{"formula": "triclinic C15H15NO8", "sg": "P-1, No. 2", "case": "v_C center, Wyckoff position 2i (0.33, 0.38, 0.08), chemical potentials set by the decomposition products", "xc": "r2SCAN+rVV10 with HSE06 band edges", "ΔEf(q = 0) with the Fermi energy at the VBM [eV]": 0.23}
{"formula": "orthorhombic Sc2Mo3O12", "case": "H_i center, at the defect's most favorable μ limit", "xc": "r2SCAN with HSE06 band edges", "ΔEf(q = +1) with the Fermi energy at the VBM [eV]": -2.50, "ΔEf(q = 0) with the Fermi energy at the VBM [eV]": 1.66, "ΔEf(q = -1) with the Fermi energy at the VBM [eV]": 6.50}